DFT results

DD-r2SCAN gives a nitrogen–hydrogen defect pair (N_O–Hᵢ) in monoclinic hafnium oxide (O site type: 3 × Hf at mean 2.08 Å, spin polarization 1 μB at q = +1 and 0 μB at q = 0) (remark: one charge is never the lowest (negative U); such barriers missed their lab check, and real ones can be far lower) a classical capture barrier from the configuration-coordinate curves (electron capture at charge +1) of 2.15 eV and a Marcus capture barrier (electron capture at charge +1) of 2.38 eV.